Crystal	Space group	System	Functional	Result
yttrium tungsten nitride (YWN3)	Cmcm, No. 63	-	r²SCAN	heat of formation -1.2 eV atom⁻¹
Al1 H2 Na3 O9 P2	C2/m, No. 12	electrons	r2SCAN + SOC	S (900 K, doping 1e+18 cm⁻³) -554 μV K⁻¹; S (900 K, doping 1e+19 cm⁻³) -358 μV K⁻¹; S (900 K, doping 1e+20 cm⁻³) -172 μV K⁻¹